DFT results

With r2SCAN meta-GGA, we obtain for Sr2ZnSi2O7 in P-421m a highest mode slope of 7.8 cm-1/GPa, a highest mode Gruneisen parameter of 0.76, a least Gruneisen parameter of modes from 50 cm-1 of 0.29 and a bulk modulus of 98 GPa.

With r2SCAN meta-GGA, we obtain for CoPd7 in I4/mmm a highest mode slope of 3.0 cm-1/GPa, a highest mode Gruneisen parameter of 2.40, a least Gruneisen parameter of modes from 50 cm-1 of 2.3 and a bulk modulus of 178 GPa.